{"compound": "first-order saddle point for O diffusion into the stepped Ru(101̄5) surface", "system": "most weakly bound O adatom at a coverage of 14.8 atoms/nm² (15 per cell), the rest remaining adsorbed, between its most stable surface site and its most stable subsurface site within 2.15 Å of the surface", "method": "rev-vdW-DF2", "remark": "the highest saddle may be that of a move along the surface", "O vib. freq. (fixed host, lower of 2 modes ⊥ to path) [cm⁻¹]": 486, "O vib. freq. (fixed host, higher of 2 modes ⊥ to path) [cm⁻¹]": 630}
{"compound": "O absorbed interstitially below the ferromagnetic Ni(111) surface", "system": "O coverage 4.2 atoms/nm² (2 per cell), most weakly bound atom at its most stable site 2.15–4.3 Å below the surface, the rest staying adsorbed", "method": "rev-vdW-DF2", "wavenumber ν̃ of the lowest of three localised oxygen vibrations in a static lattice [cm⁻¹]": 434, "vibrational wavenumber of O in the frozen host (intermediate mode of three) [cm⁻¹]": 449, "highest of three vibrational eigenfrequencies with only the O atom free to move [cm⁻¹]": 468}
{"compound": "single O atom inserted into amorphous Mo₃₆Si₁₈N₄₆", "system": "in one cell, at the most stable site, with nearby atoms Si 1.67, Mo 2.14, Mo 2.16, Mo 2.46 Å away", "method": "r2SCAN meta-GGA", "remark": "a most stable site has a host atom moved to another place, and a lower one may have been missed; a learned potential made the glass", "wavenumber of the lowest of three localised oxygen modes in a rigid host [cm⁻¹]": 355, "frequency of the second-lowest of the three oxygen vibrational modes with the host held fixed [cm⁻¹]": 411, "vibration frequency of the stiffest of the three oxygen modes in a static host [cm⁻¹]": 730}
{"compound": "single O atom inserted into amorphous Ti₄₇N₃₃O₂₀", "system": "one supercell, highest-energy transition state of the easiest percolating path, with Ti atoms at 2.02, 2.02 and 2.28 Å", "method": "r2SCAN meta-GGA", "remark": "a learned potential made the glass; no mode is imaginary here, as the unstable one also moves the host", "wavenumber of the lowest of three localised oxygen modes in a rigid host [cm⁻¹]": 96, "frequency of the second-lowest of the three oxygen vibrational modes with the host held fixed [cm⁻¹]": 419, "vibration frequency of the stiffest of the three oxygen modes in a static host [cm⁻¹]": 485}
{"compound": "single O atom inserted into amorphous Pd₈₀Si₂₀", "system": "in one cell, at the most stable site, with nearby atoms Si 1.66, Pd 2.23, Pd 2.27, Pd 2.44 Å away", "method": "r2SCAN meta-GGA", "remark": "a learned potential made the glass", "wavenumber of the lowest of three localised oxygen modes in a rigid host [cm⁻¹]": 219, "frequency of the second-lowest of the three oxygen vibrational modes with the host held fixed [cm⁻¹]": 253, "vibration frequency of the stiffest of the three oxygen modes in a static host [cm⁻¹]": 632}
{"compound": "Si-terminated ZrSi₂(021) with O at the transition state for inward diffusion", "system": "axes c < a < b, the most weakly bound atom of an adsorbed layer of 4.9 O atoms/nm² (3 per cell), with the others left on the surface, between its most stable site up to 2.58 Å deep and that 2.58 to 5.16 Å deep", "method": "rev-vdW-DF2", "O vib. freq. (fixed host, lower of 2 modes ⊥ to path) [cm⁻¹]": 244, "O vib. freq. (fixed host, higher of 2 modes ⊥ to path) [cm⁻¹]": 730}